We ran HSE06 on NbBiCa2O6 (C2/m, #12) and found that its mean electron mass is 0.47 m_e.

We ran GLLB-SC on β-plumbous oxide and found that its mean electron mass is 0.42 m_e.

When C18H8O4 (P21/c) is calculated with revTPSS, the mean electron mass is 2.18 m_e.

We ran r2SCAN on Zn3S2Se (P-4m2, #115) and found that its mean electron mass is 0.17 m_e.

We ran MS0 on AlYCO (R-3m, #166) (-2.4% uniaxial deformation along [11-20], cell otherwise fixed) and found that its mean electron mass is 0.40 m_e.

When Rb2GeBr2I2 (I4/mmm) is calculated with LAK, the mean electron mass is 0.22 m_e.

When COSe (R3m, #160) (biaxially strained by +3% in the (10-10) plane) is calculated with GLLB-SC (remark: doubtful), the mean electron mass is 3.44 m_e.

We ran r²SCAN+D3(BJ) on C8O4S2 (Pnnm, #58) (remark: doubtful) and found that its mean electron mass is 2.72 m_e.

When BiBa2KO5 (Immm, #71) (biaxially strained by -1% in the (010) plane) is calculated with SG4, the mean electron mass is 0.75 m_e.

When Na3AlF6 (sodium aluminum hexafluoride) (I4/mmm, #139) is calculated with HSE06, the mean electron mass is 0.63 m_e.

When MgZn3Se3Te (Amm2) is calculated with r2SCAN, the mean electron mass is 0.15 m_e.

When GeS2 (germanium disulphide) (P4_2/nmc, #137) (pressurized to 2 GPa) is calculated with r2SCAN, the mean electron mass is 0.24 m_e.

When Sr2TaNbN2O4 (P4cc) is calculated with GLLB-SC, the mean electron mass is 0.72 m_e.

When ZrCu2Se2Te (Imm2, #44) is calculated with LDA (remark: doubtful), the mean electron mass is 1.39 m_e.

We ran LDA+U on C5FeO5 (C2/c, #15) (pressurized to 0.5 GPa) and found that its mean electron mass is 3.67 m_e.

We ran PBEsol+D3(BJ) on AlCsTe2 (C2/c, #15) and found that its mean electron mass is 0.67 m_e.

We ran rev-vdW-DF2 on SnSi5N8 (F-43m) and found that its mean electron mass is 0.47 m_e.

We ran WC on SnTiBa2O6 (P4/mmm, #123) and found that its mean electron mass is 0.39 m_e.

We ran r2SCAN on Zn4Cd2MgTe7 (R3m, #160) and found that its mean electron mass is 0.12 m_e.

We ran EV93 on Rb2Cu2STe (Amm2) and found that its mean electron mass is 0.42 m_e.

When C8H8OS2 (P-1, #2) is calculated with rVV10 (remark: doubtful: the cell isn't fully relaxed), the mean electron mass is 4.03 m_e.

When beta′-molybdic anhydride (P2_1/c, #14) is calculated with PBEsol, the mean electron mass is 0.41 m_e.

When As2SSe2 (C2/m) (at 1 GPa) is calculated with r²SCAN+D4, the mean electron mass is 0.16 m_e.

When ScNbO4 (scandium orthoniobate) (I4_1/a, #88) is calculated with r2SCAN, the mean electron mass is 1.84 m_e.